chalcopyrite AgAlS2 by r²SCAN, averaged at 300 K -> average effective mass of holes 2.22 m0